{"compound": "alpha-quartz SiO2", "space_group": "P3221", "system": "Ge on Si's site next to Zr on Si's site, charge -1, spin 1/2, about C1 symmetry, nucleus: Ge with 4 O at 1.80 to 1.95 Å, part of the defect and with the most spin", "method": "DFT-HSE06", "remark": "a lower, rearranged state exists; the isotropic part lacks core polarization", "smallest-magnitude principal value of the ⁷³Ge hyperfine tensor [MHz]": -768, "intermediate-magnitude principal value of the ⁷³Ge hyperfine tensor [MHz]": -771, "largest-magnitude principal value of the ⁷³Ge hyperfine tensor [MHz]": -820}
{"compound": "OH-terminated α-Al2O3(0001) with 15.3 bridging OH nm⁻²", "system": "band of the rock of CH3 bonded to N (mixed with the antisymmetric deformation of CH3 bonded to N; the highest in wavenumber of 3 such; one mode per cell) at the reacting site before the step O-H* + O-SiMe2(NMe2)* → (O)2SiMe2* + HNMe2 (earlier: SiMe2(NMe2)2 binds at O-H and loses NMe2 as HNMe2), 1.4 nm² cell", "method": "rev-vdW-DF2", "remark": "not checked against measurements", "IR intensity per cell with the field normal to the surface [km/mol]": 4.4}
{"compound": "Nb4N3", "space_group": "I4/mmm, #139", "system": "diffusion of interstitial chromium", "method": "DFT-r2SCAN", "remark": "not checked against measurements", "migration barrier in all three dimensions [eV]": 2.45, "solution energy at the highest saddle point, relative to bulk Cr [eV]": 7.82}
{"compound": "clean monoclinic HfO2(-111) surface", "system": "C atom (bonded to N and 2 C; one of 2 alike) of intact adsorbed benzotriazole, coverage 0.76 per nm²", "method": "HSE06 ΔSCF on r2SCAN+rVV10 geometries", "remark": "not checked against measurements; at best metastable, as a reacted form is lower", "core-level C 1s binding-energy shift (relative to C bonded to N and 2 C in gaseous benzotriazole, a mean over 2 such atoms) [eV]": 0.50}
{"compound": "amorphous Ga-Zn oxide (Ga:Zn = 1:1)", "system": "O atom (neighbours Ga at 1.82 Å (which has 4 O), Ga at 1.94 Å (3 O), Ga at 1.96 Å (5 O); 2.8 Å from the defect) at an O vacancy (charge 0; the missing O was bonded to 3 Ga; nearest metals Ga at 1.5 Å, Ga at 1.7 Å, Ga at 2.7 Å, Zn at 3.1 Å and Zn at 3.2 Å), 1 eV broadening, energy scale calibrated to ZnO's measured peak", "method": "LAK with a full core hole on r2SCAN geometries", "remark": "such values missed their lab check; a learned potential made the glass", "oxygen K-edge XAS onset (0.25 Mb cross-section threshold) [eV]": 532.51, "normalized first moment of the O K-edge XAS spectrum over 528–548 eV [eV]": 538.73, "O K-edge NEXAFS peak position (1st of 3) [eV]": 535.6, "O K-edge NEXAFS peak energy (2nd peak out of 3) [eV]": 540.2, "E_peak (O K-edge absorption, peak 3 of 3) [eV]": 547.2}
{"compound": "SiO2 on Si(111) (model 2)", "system": "O atom (bonded to 2 Si at 1.60 to 1.61 Å with an angle of 162°; 4.4 Å from the defect's centre; 1.8 Å into the amorphous SiO2 from the interface) at a Si dangling bond (backed by three Si, a centre of the Pb family) (charge +1; 1.5 Å into the Si from the interface) in a stack", "method": "HSE06 ΔSCF", "remark": "atoms' shifts narrowly missed their lab check; one small model of the interface", "ΔEB(O 1s) referenced to the average line position inside the a-SiO2 layer without the defect [eV]": -0.09}
{"compound": "ZnO", "system": "Mo_Zn center, net spin 0 μB at charge +4 and 1 μB at charge +3", "method": "HISS", "remark": "an unsure charge correction; such values missed their lab check", "vertical emission energy for recombination of a conduction band electron with the defect in charge state +4 [eV]": 1.56, "E_abs for hole photoemission to the valence band from q = +4 (vertical) [eV]": 1.90}
{"compound": "AlN", "system": "H_i–Mg_Al center, charge +1, spin 1/2, about Cs symmetry, nucleus: N with 3 Al at 1.85 to 1.88 Å and 1 Mg at 1.98 Å, 3.29 Å from the atom with the most spin, mean of 2 alike", "method": "PBEsol on HSE06 geometries", "a_iso(¹⁴N) [MHz]": 1.44, "dipolar hyperfine coupling T of ¹⁴N (A∥ = A_iso + 2T) [MHz]": 3.28, "¹⁴N quadrupole coupling constant e²qQ/h [MHz]": 0.54, "Voronoi spin population of the atom [electrons]": 0.066}
{"compound": "H-covered Ge(001)-2×1", "system": "reaction SiH4(g) + H* → SiH3* + H2(g) (exchange with a surface group; the molecule's Si atom gives one of its own H atoms to the leaving group, and takes the surface's) at a surface Sn atom next to Ge, 2.56 nm² cell", "method": "r2SCAN+rVV10", "remark": "not checked against measurements", "adsorption energy before reaction, E(adsorbed) − E(separated) [eV]": -0.20, "energy of the separated products relative to the separated reactants [eV]": -0.34, "energy of the adsorbed products relative to the separated reactants, before desorption [eV]": -0.39, "desorption energy E_des (gaseous product) [eV]": 0.05}
{"compound": "CH2CCH2* on Si-precovered Ni-terminated δ-Ni2Si(100) (cell axes ordered b < a < c, 7.6 Si per nm²)", "system": "1.05 nm² cell", "method": "RPBE//rev-vdW-DF2", "remark": "the same calculation in rev-vdW-DF2 missed its lab check on clean surfaces", "Ead (negative = bound) [eV]": -1.08, "change in adsorption energy relative to the clean surface (positive = weaker binding) [eV]": -0.20}
{"compound": "aqueous cleavage of the Si-O bond of Si(OH)3-OC(O)CH3 (a cluster model of deposited SiO2) by F⁻", "system": "3 further explicit waters, etchant at 1 mol/L, associative path", "method": "PBE0-D3(BJ)/SMD//B3LYP-D4", "remark": "this method missed its lab check", "reactant-complex free energy at 25 °C, referenced to the free reactants [kJ mol⁻¹]": 1.8, "G_rel of the 1st TS (forming Si–F bond, 25 °C, zero at separated reactants) [kJ mol⁻¹]": 32.2, "Gibbs free energy of the intermediate (adduct) relative to the separated reactants at 25 °C [kJ mol⁻¹]": -7.7, "Gibbs free energy of TS2 (Si–O bond cleavage) relative to the separated reactants at 25 °C [kJ mol⁻¹]": -3.5, "Gibbs free energy of the product complex relative to the separated reactants at 25 °C [kJ mol⁻¹]": -30.1}
{"compound": "InGaZnO4 in a low-density amorphous state at 5.24 g/cm³", "system": "O atom (bonded to 2 In and 2 Zn; 2.96 Å from the defect) at an O vacancy holding two H (charge 0; as two H on metals; the missing O was bonded to 1 In, 1 Ga and 1 Zn; nearest metals Ga at 1.7 Å, Zn at 2.0 Å, In at 2.6 Å, Zn at 3.0 Å and In at 3.6 Å)", "method": "HSE06 on r2SCAN geometries", "remark": "such values missed their lab check; a learned potential made the glass; includes a lasting rearrangement of the glass", "¹⁷O NMR quadrupolar coupling parameter C_Q [MHz]": 3.57}
{"compound": "clean Al(111) single-crystal surface", "system": "ordered monolayer of the carboxylic acid C11H5F17O2 (R-COOH → RCOO* + ½ H2, R = 1H,1H,2H,2H-perfluorodecyl), 2.9 molecules per nm², 1 per cell", "method": "optB88-vdW on rev-vdW-DF2 geometries", "remark": "this kind of calculation missed its lab check; such changes were mostly too negative; noisy by about 0.05 eV; a thicker slab binds a little more weakly", "work-function modification Δϕ due to the coating [eV]": 0.34}
{"compound": "lone Mn adatom on stepped Zn(0001) at the B step (triangular microfacet)", "method": "r2SCAN+rVV10", "remark": "this method missed its lab check on metal adatoms; probably depends on the cell's size; one such structure, met by chance", "adsorption energy from the free atom, once it has entered or rearranged the surface [eV]": -2.811}
{"compound": "BaSnO3", "space_group": "Pm-3m, #221", "system": "cubic perovskite structure, in tension along [111], other stresses relaxed", "method": "DFT-r2SCAN", "remark": "past the first instability in r2SCAN", "ΔV/V0 at 12.5% tensile strain [%]": 7.3, "ΔV/V0 at 15% tensile strain [%]": 9.0, "ΔV/V0 at 17.5% tensile strain [%]": 10.8, "ΔV/V0 at 20% tensile strain [%]": 12.4, "ΔV/V0 at 22.5% tensile strain [%]": 14.2, "ΔV/V0 at 25% tensile strain [%]": 16.2}
{"compound": "clean silicon (100) surface with p(2×2) dimer buckling", "system": "band of the C-C stretch of CH bonded to two C and Hf (mixed with the bend of CH bonded to two C and Hf; the higher in wavenumber of 2 such; 2 modes per cell) at the reacting site after the step HfCp(NMe2)3 → Hf(C5H5)(NMe2)2* + NMe2*, 1.2 nm² cell", "method": "rev-vdW-DF2", "remark": "the product may have lower forms", "ω_harm (intensity-weighted mean) [cm-1]": 1359}
{"compound": "monoclinic ZrO2", "space_group": "P21/c, #14", "system": "Tc_Zr center, charge +2, spin 1/2, about C1 symmetry, nucleus: Tc with 7 O at 1.81 to 2.34 Å, part of the defect and with the most spin", "method": "DD-PBE0 on HSE06 geometries", "Voronoi spin population of the atom [electrons]": 0.790}
{"compound": "CH2NH2* dissociation to CHNH2* + H* on the RuAl(110) surface exposing both Al and Ru", "method": "harmonic transition-state theory on rev-vdW-DF2", "remark": "this method missed its lab check on barriers", "base-10 logarithm of the forward reaction rate constant in s⁻¹ at 200 °C": 11.0, "base-10 logarithm of the forward reaction rate constant in s⁻¹ at 300 °C": 11.3, "base-10 logarithm of the forward reaction rate constant in s⁻¹ at 400 °C": 11.5, "300 °C reverse rate constant per site at unit coverages, log10(k/s⁻¹)": 7.9}
{"compound": "bare Cu2O(111)", "system": "C atom (in C4H10AlO; bonded to 3 H and C) of reacted AlMe2(OiPr) (split into C4H10AlO (on Cu and O) and CH3 (on O)), coverage 0.81 per nm²", "method": "r2SCAN+rVV10", "remark": "another termination may be more stable; the surface is metastable, as it has a lower form; includes a rearrangement of the slab; other products may be lower", "shortest C–H bond length [angstrom]": 1.09, "longest C–H bond length [angstrom]": 1.10, "interatomic distance between bonded C atoms [angstrom]": 1.52, "height h above the top non-H atom of the adsorbate-free slab [angstrom]": 3.2}
{"compound": "amorphous Ga-Zn oxide (Ga:Zn = 2:1)", "system": "O atom (neighbours Ga at 1.81 Å (which has 4 O), Zn at 1.91 Å (4 O), Zn at 1.94 Å (4 O)), defect-free, quenched sample 1, 1 eV broadening, energy scale calibrated to ZnO's measured peak", "method": "LAK with a full core hole on r2SCAN geometries", "remark": "not checked against measurements; a learned potential made the glass", "maximum cross-section σ_max of the 1st of 3 O K-edge absorption peaks [Mb]": 1.02, "absolute height of the 2nd of 3 peaks in the oxygen K-edge absorption spectrum [Mb]": 0.91, "σ_abs at the 3rd of 3 O K-edge peaks [Mb]": 0.38}
{"compound": "Zn0.67Mg0.33O in the NaCl (B1) structure with 8.33% indium on the metal sites and compensating metal vacancies on 4.17% of them", "system": "stress-free, one quasi-random Zn26Mg16In4O48 cell", "method": "r2SCAN+rVV10", "effective coordination number of O": 5.7, "mean O bond length [angstrom]": 2.123}
{"compound": "layered hexagonal (held flat) GaN with Mg on 12.5% of the cation sites and W on 4.17% of the cation sites", "system": "stress-free, one quasi-random Ga40Mg6W2N48 cell", "method": "DFT (LDA)", "remark": "not checked against measurements", "a-axis lattice constant [angstrom]": 3.319, "unit-cell parameter c [angstrom]": 4.609}
{"compound": "nitrided SiO2 on the polar faces of 4H-SiC", "system": "C atom (bonded to 1 H at 1.10 Å and 3 Si at 1.90 to 2.15 Å; 2.2 Å from the defect's centre; 0.9 Å into the amorphous SiO2 from the interface at the Si face (0001) of 4H-SiC) at an O vacancy (charge +1; spin moment 1 μB; 2.0 Å into the amorphous SiO2 from the interface at the Si face (0001) of 4H-SiC) in a stack", "method": "HSE06 ΔSCF", "remark": "atoms' shifts narrowly missed their lab check; one small model of the interface; the mean of any spin-split line; atoms move off their sites; the carrier is trapped on other atoms nearby", "C 1s chemical shift relative to the same atom in the absence of the defect [eV]": 0.38}
{"compound": "V_As near the HfO2/GaAs(001) interface (Ga-terminated GaAs)", "system": "7.6 Å into the GaAs from interface 1, the upper cation-terminated (001) face of GaAs against HfO2, at a site bonded to 4 Ga", "method": "DFT-HSE06", "remark": "one site in one model; one charge is only metastable; includes a wider rearrangement of the stack; this method missed its lab check; includes rebonding", "ε_vert(-1→-2) − E_VBM(GaAs) [eV]": 1.76, "E_rel (q: -1 → -2, after the vertical transition) [eV]": 0.33, "ε_vert(-2→-1) − E_VBM(GaAs) [eV]": 0.71, "E_rel (q: -2 → -1, after the vertical transition) [eV]": 0.73, "ΔQ between the relaxed geometries of charge states -1 and -2 [amu^½ Å]": 14.6}